DFT results

rev-vdW-DF2//r2SCAN+rVV10 gives N₂O on dried a-SiO₂, free OH density 1.4 × 10¹⁴ cm⁻², with strained, exposed Si (adsorbed as the whole molecule, 0.69 per square nanometre) (remark: the same calculation in r2SCAN+rVV10 missed its lab check; one small patch, and a learned potential made the glass; the surface is metastable, as it has a lower form) an E_ads (negative for stable adsorption) of -0.24 eV. B3LYP-D4/C-PCM with 12 explicit outer waters predicts that aqueous-phase [Co(C₆H₆O₇)(H₂O)₃] (octahedral, quartet, ligand bound by 1 alcohol OH and 2 carboxyl O, protonated at carboxyl O and coordinated alcohol O; ligand, in any protonation state: citrate) has a Co–O(ligand carboxyl) bond distance (mean) of 2.084 Å, a mean bond length from Co to the ligand's alcohol OH of 2.171 Å, a ⟨r(Co–OH2)⟩ of 2.135 Å, a number of H-bonds donated to outer-shell waters of 7 and a no. of H-bonds accepted from outer H₂O of 7. optB88-vdW//r2SCAN+rVV10 gives the reaction [C2H5O]* + HfCl4 → Cl* + [C2H5O]HfCl3 at a full inhibitor layer of ethanol (bound by EtOH + OH* → C2H5O* + H2O; 5.4 per nm²), less one molecule per cell, on amorphous Al₂O₃ film surface with an areal OH density of 7.2/nm² (1.11 nm² supercell) (remark: not checked against measurements; from a constrained structure, not a true saddle; one patch of a glass that a learned potential made; the products lie above the transition state; the slab has a lower form) a saddle-point energy relative to the isolated reactants of -0.49 eV. r2SCAN-D4//ωB97X-D3(BJ) gives cleavage of the GeH₂–Cl bond in gas-phase GeH₂Cl (remark: not checked against measurements) a bond dissociation energy at 0 K of 3.27 eV. r2SCAN+SOC predicts that Lu3Ge4 in Cmcm (r2SCAN structure, axes a < b < c) has a Sharvin conductance per unit area through the (111) plane of 0.306 ×10¹⁵ S/m². r2SCAN meta-GGA predicts that W on In's site next to interstitial O in InGaZnO4 in P2/m (Ga and Zn ordered in rows, charge +3, on the In site with 6 O at 2.17 to 2.23 Å and the O site with 1 Ga at 1.94 Å and 3 In at 2.21 to 2.23 Å, atom: W with 7 O at 1.88 to 2.24 Å, part of the defect) has a ground-state Bader charge of W of 3.01 e. RPBE ΔSCF on r2SCAN+rVV10 geometries gives a Cl atom (bonded to 3 Ru of the surface; one of 2 alike) of reacted GaCl3 (split into ClGa (on Ru) and 2 × Cl (on Ru)) on clean Ru(0001) surface (adsorbate coverage of 0.99 per nm²) (remark: its lab check passed, but had no case like this; other products may be lower) a Cl 2p3/2 binding energy (referenced to the Fermi level, calibrated to one measured line) of 198.91 eV. r2SCAN on PBEsol geometries gives vacancies created by randomly removing Cu atoms in tetragonal Al₂Cu in I4/mcm, #140 (concentration 9% on the copper sublattice, 2.9 per 100 sites overall) an estimated relative weight of Cu states in the Fermi-level PDOS of 52 % and an estimated relative weight of Al states in the Fermi-level PDOS of 48 %. r2SCAN meta-GGA predicts that Mg at an interstitial site (Mgᵢ) in cubic Y₂O₃ (remark: the spin is unsure; a lower state may be missing) has an unpaired electron count at charge +2 of 0.0, an unpaired electron count at charge +1 of 1 and an unpaired electron count at charge 0 of 2. ωB97M-V/SMD//B3LYP-D4 with no outer waters and a literature proton hydration energy gives the ionization of [Ru(NH₃)₃(H₂O)₃]²⁺ in water to H⁺ and the conjugate base [Ru(NH₃)₃(OH)(H₂O)₂]⁺ (remark: this method missed its lab check; the method's mean absolute error on like measurements is 4.1 log units) a pK_a at 25 °C of 13.3 and a standard reaction free energy ΔG° at 25 °C of 75.7 kJ mol⁻¹. PBEsol ΔSCF on r2SCAN+rVV10 geometries gives a C atom (in a molecule with no bond to the surface; bonded to 3 H and C) of intact adsorbed acetic acid on Si(100)-(2×1), with one OH and one H on each dimer, and every OH on the same side of the row (coverage 0.85 per nm²) (remark: at best metastable, as a reacted form is lower) a C 1s core-level binding energy (CLBE, from the surface's pre-adsorption vacuum level, aligned to one measured peak) of 290.13 eV. r2SCAN + T-matrix and Boltzmann transport gives Nb on the Zn site (Nb_Zn) in ZnO (charge state +3, free-carrier scattering neglected, directionally averaged) (remark: this method missed its lab check on dopants that give free carriers; the defect's scattering is probably a little low; the change in the bonds probably reaches beyond the atoms calculated) a threshold defect concentration (10% decrease in lattice thermal conductivity κ_lat, 300 K) of 5.8e+18 cm⁻³ and a threshold defect concentration (50% decrease in lattice thermal conductivity κ_lat, 300 K) of 9.2e+19 cm⁻³. transition-state theory on r2SCAN+rVV10 gives an individual Ir adatom at the Cu(111) B-step with triangular microfacets (remark: this method missed its lab check on barriers; the adatom is metastable, as it's lower once it enters or rearranges the surface) a jump rate per path over the step edge to the lower terrace at 25 °C of 0.0013 s⁻¹, a jump rate per path over the step edge to the lower terrace at 100 °C of 1.5 s⁻¹, a jump rate per path over the step edge to the lower terrace at 250 °C of 4300 s⁻¹ and a jump rate per path over the step edge to the lower terrace at 400 °C of 360000 s⁻¹. rev-vdW-DF2 predicts that adsorbed CH₃C(CH)OH on Rh(111) has a shortest adsorbate-to-substrate C–Rh bond distance of 2.00 Å, a shortest adsorbate-to-substrate O–Rh bond distance of 2.26 Å, a max. C-H bond length (adsorbate) of 1.12 Å, a maximum C–C bond distance in the adsorbate of 1.50 Å, an internal C-O bond length of the adsorbate of 1.43 Å and an internal O-H bond length of the adsorbate of 0.98 Å. RPBE ΔSCF on r2SCAN+rVV10 geometries gives a surface Ti atom (bonded to 7 Si, and to O of the adsorbate; level with the adsorbate-free surface's top heavy atom; one of 2 alike) beside reacted H2O2 (split into OH (on Ti) and OH (on Si and Ti)) on pristine (001) facet of C54-type TiSi₂ (adsorbate coverage of 0.64 per nm²) (remark: its lab check passed, but had no case like this; the thin slab distorts; the surface is metastable, as it has a lower form; its calibration, in a metal, may not carry over; other products may be lower) a Ti 2p3/2 binding energy (referenced to the Fermi level, calibrated to one measured line) of 454.05 eV. DFT (PBEsol) predicts that Gd/Ta-codoped Hf₀.₅Zr₀.₅O₂ in the antipolar Pbca phase, 12.5 cation% Gd and 12.5 cation% Ta (fully relaxed, single Hf₁₂Zr₁₂Gd₄Ta₄O₆₄ SQS) (remark: not checked against measurements) has a relative energy (polar Pca2_1 phase = 0) of -10.6 meV per formula unit. transition-state theory on optB88-vdW//r2SCAN+rVV10 predicts that tricarbonyl(trimethylenemethane)ruthenium adsorbed on a full inhibitor layer of (dimethylamino)trimethylsilane (bound by SiMe3(NMe2) + H* → SiC3H9* + C2H7N; 2.8 per nm²), less one molecule per cell, on Cu₂O(100) with 5.6×10¹⁴ cm⁻² bridging OH (copper native oxide model) (1.43 nm² supercell) (remark: not checked against measurements; with estimated vibrations) has an activation energy for molecular desorption from the Arrhenius equation at 250 °C of 0.78 eV, a base-10 logarithm of the rate constant for desorption of the intact molecule in s⁻¹ at 150 °C of 8.2, a base-10 logarithm of the rate constant for desorption of the intact molecule in s⁻¹ at 250 °C of 10.0 and a base-10 logarithm of the rate constant for desorption of the intact molecule in s⁻¹ at 350 °C of 11.2. r2SCAN meta-GGA gives a Si dangling bond (backed by three C) with added H near the interface of SiO2 on 4H-SiC(1-100) (0.4 Å into the 4H-SiC from interface 2) (remark: one site in one model; one charge is only metastable; a lower structure may be missing; the defect moves or rebonds away from this site; the same calculation in HSE06 missed its lab check) a defect level (+1/0) above EV of 4H-SiC of -0.11 eV. PBEsol in Quantum ESPRESSO on r2SCAN+rVV10 geometries gives a shorted capacitor of wurtzite ZnO (0001) between Pt(111) electrodes (8 cation planes thick, fcc Pt strained to fit the film, abrupt single-domain model) (remark: not checked against measurements; carriers spilled into the film in r2SCAN+rVV10, so barriers and fields reflect a pinned band edge, not the interface) an Ez in the film (+z along the out-of-plane polarization) of 3.2 MV/cm. LC-ωPBE-D3(BJ)/SMD//B3LYP-D4 predicts that the aqueous cleavage of the Sb-O bond of Sb(OH)2-OSb(OH)2 (a cluster model of the native oxide of a III-V compound of Sb) by water (associative mechanism, in pure water, 3 extra water molecules treated explicitly) (remark: this method missed its lab check) has a relative Gibbs energy of the pre-reactive complex (25 °C, separated reactants as zero) of 15.4 kJ mol⁻¹, a ΔG of TS1 for Sb-O bond formation at 25 °C with respect to the separate reactants of 19.1 kJ mol⁻¹, a relative free energy ΔG of the adduct IM1 at 25 °C (separated reactants taken as zero) of 14.5 kJ mol⁻¹, a second-intermediate free energy referenced to the free reactants (adduct, 25 °C) of 68.5 kJ mol⁻¹, a Gibbs free energy of TS3 (2 H transfers) relative to the separated reactants at 25 °C of 72.8 kJ mol⁻¹ and a Gibbs free energy change for forming the third intermediate (adduct) from the isolated reactants at 25 °C of 26.3 kJ mol⁻¹. r2SCAN-D4/SMD//B3LYP-D4 with no outer waters predicts that the aqueous conversion of [Zn(NO2)(H2O)4]⁺ (distorted octahedral, singlet, ligand bound by 2 O) to [Zn(NO2)(H2O)3]⁺ (trigonal bipyramidal, singlet, ligand bound by 2 O) (balanced by liquid water; ligand, in any protonation state: nitrite) (remark: not checked against measurements) has a ΔG⦵ at 25 °C of 14.1 kJ mol⁻¹. r2SCAN + T-matrix and Boltzmann transport gives Bi on Ge's site in zinc-blende GeSi in F-43m (ordered model, charge +1, no free-carrier scattering, 1e20 defects/cm³) (remark: this method missed its lab check on dopants that give free carriers; the real, disordered material conducts heat much less well) a lattice thermal conductivity κL at 200 K of 56.5 W/m·K, a lattice thermal conductivity κL at 400 K of 35.0 W/m·K and a lattice thermal conductivity κL at 600 K of 26.7 W/m·K. r2SCAN meta-GGA predicts that polar orthorhombic (Pca21) Hf0.5Zr0.5O2 ((101) film at -2% biaxial strain, one quasi-random Hf16Zr16O64 cell, single domain, axis 1 the long one and 3 along the polarization as counted from fluorite) (remark: not checked against measurements) has a C11 of 414 GPa, a C22 of 396 GPa, a C33 of 398 GPa, a C23 of 137 GPa, a C13 of 124 GPa and a C12 of 174 GPa. rev-vdW-DF2 predicts that the step Ni(c-CCHCHCHCH)(CH₂CHCH₂)(ad) → Ni(CH₂CHCH₂)(ad) + c-CCHCHCHCH(ad) at the Al/Ni-terminated (110) face of NiAl (remark: this method missed its lab check) has a transition-state energy relative to the adsorbed reactant of 0.72 eV.